First-principles data

HSE gives the fluorine-phosphorus pair (Fᵢ–P_Si) in 4H-silicon carbide (P6₃mc, No. 186) (4H polytype, charge +1, spin 1/2, on the quasi-cubic site of Si, about C1 symmetry, nucleus: Si with 4 C at 1.83 to 1.88 Å, 1.83 Å from the atom with the most spin) (remark: this charge is never the stable one) a local spin population from Voronoi analysis of 0.013 electrons, a s-orbital spin population in the atom's PAW sphere of -0.004 electrons, a p-projected spin magnetization within the atom's PAW sphere of -0.009 electrons and a d contribution to the site's PAW-sphere spin magnetisation of 0.015 electrons. HSE gives the tungsten-magnesium pair (W_Hf–Mg_Hf) in monoclinic hafnium oxide (charge +1, spin 1/2, about C1 symmetry, nucleus: Hf with 7 O at 2.04 to 2.24 Å, 2.24 Å from the atom with the most spin) (remark: this charge is never the stable one) a local spin population from Voronoi analysis of -0.011 electrons, a p-projected spin magnetization within the atom's PAW sphere of -0.001 electrons and a d contribution to the site's PAW-sphere spin magnetisation of -0.011 electrons.